formula, system, theory, remark, result
clean Pt(111) surface, "dicarbonyl(methylcyclopentadienyl)(nitrosyl)molybdenum adsorbed, 1.07 nm² cell", RPBE//r2SCAN+rVV10, not checked against measurements; its electronic state is in doubt, "energy of molecular adsorption, with negative values meaning bound -0.56 eV"
aqueous equilibrium [HfCl(OH)(H2O)6]²⁺ + Cl⁻ + H⁺ ⇌ [HfCl2(H2O)5]²⁺ + 2 H2O, -, ωB97M-V/SMD//B3LYP-D4 with 12 explicit outer waters, "not checked against measurements, and ωB97M-V/SMD's mean absolute error on binding constants is 1.8 log units", "logarithm of the equilibrium constant (log_10 K) at 25 °C -1.1; standard free energy of reaction (ΔG°_r, 25 °C) 6.4 kJ mol⁻¹"
adsorbed cyclic CH2CH2CH2CHCH on the IrAl(110) surface exposing both Al and Ir, -, rev-vdW-DF2, -, adsorption-induced change in zero-point energy 0.02 eV; net adsorbate charge (Bader partitioning of the electron density) -0.19 e; ΔΦ upon adsorption (1 adsorbate per 1.02 nm²) -0.84 eV; top harmonic vibrational frequency of the adsorbed species 3005 cm^-1
wurtzite GaN alloyed with Gd at 50% of the cation sites, "stress-free, one quasi-random Ga24Gd24N48 cell, single domain", HSE06, "the same calculation in r2SCAN+rVV10 missed its lab check; uncertain, as one strain is very soft", piezoelectric strain coefficient d33 31.7 pm/V; piezoelectric strain coefficient d31 -14.6 pm/V; piezoelectric strain coefficient d15 -2.8 pm/V